With LDA, we obtain for Ag₂BRh₄Sc₂ (#139) an atomic volume of 14 Å3/atom.
Calculations on CuIn₃La₃Pd₂ (#189) with PET-OMAD-S (machine-learned potential) yield an atomic volume of 23 Å3/atom.